Simulation summary

| compound | space group | theory | result |
|---|---|---|---|
| TaGa | Cmcm | r²SCAN | atomic volume 16.2 A^3/atom |
| Sc2O | I41/amd | r²SCAN | r2SCAN work of adhesion to Al(001) 2.01 J m⁻²; r2SCAN interface energy with Al(001) 0.26 J m⁻²; r2SCAN wetting ratio with Al(001) 0.94 |